(000-1) surface of 4H-SiC with every top-layer C capped by a single H, recoil ejection of Si from the surface, individual trajectory of silicon recoiling perpendicularly outward from 1.70 Å below the slab's highest atom, initial kinetic energy 17.81 eV, 4 Si–C bonds to the surface, 0 K, 0.98 nm² cell by r2SCAN molecular dynamics => height gained by the silicon atom after 4.98 fs 0.54 Å, height gained by the silicon atom after 10.49 fs 1.07 Å, height gained by the silicon atom after 15.54 fs 1.52 Å, height gained by the silicon atom after 22.23 fs 2.05 Å, height gained by the silicon atom after 30.23 fs 2.57 Å, height gained by the silicon atom after 39.55 fs 3.03 Å